Computed values

At the HSE06 ΔSCF on r2SCAN geometries level, Y on Zr's site next to interstitial H in HfZrO4 [Pc] (polar orthorhombic phase, Hf and Zr in alternate (001) planes, charge -2, atom: Y with 7 O at 2.22 to 2.44 Å and 1 H at 2.39 Å, part of the defect) (remark: such values missed their lab check, which had only other elements) shows an Y 3d BE shift referenced to the yttrium-on-hafnium defect with charge -1 of 0.14 eV.

According to r2SCAN ΔSCF, the Al-N pair (Al_Y–N_O) in C-type Y₂O₃ (charge +3, on the Y site with 6 O at 2.25 to 2.33 Å, atom: Y with 5 O at 2.15 to 2.31 Å and 1 N at 2.65 Å, 2.4 Å from the defect) (remark: such values missed their lab check, which had only other elements) has a ΔEB(Y 3d) relative to the same site in the perfect lattice of 0.97 eV, an Y 3d core-level binding energy shift relative to the average over Y sites in the perfect crystal of 0.95 eV, an Y 3d initial-state CLS vs. the equivalent site in defect-free bulk of 1.01 eV and a screening contribution to the Y 3d binding-energy shift with respect to the corresponding site in the pristine crystal of -0.04 eV.